Simulation summary

Q: What does PBEsol give for the (1 0 0) facet of TaWMo (I4mm, no. 107) (7.9 Å thick)?
A: The surface energy is 3.9 J/m².

Experimentally, Ni (Fm-3m) has a mean surface energy of 2.28 J/m² (solid-vapor surface).
Task: estimate the revPBE result for the (0001) facet of hcp Ni (P63/mmc, no. 194) (18.4 Å thick) (remark: doubtful: it includes the strain energy of another functional's geometry).
Answer: surface energy 1.7 J/m²

Q: What does PBEsol give for the (10-10) facet of Ti4Al2CN (P-3m1, no. 164) (5.3 Å thick) (remark: doubtful: it includes the strain energy of another functional's geometry)?
A: The surface energy is 2.7 J/m².

Q: What does PBE give for the (010) surface of orthorhombic MgGeN2 (Pna21) (13.3 Å film)?
A: The surface energy is 1.6 J/m².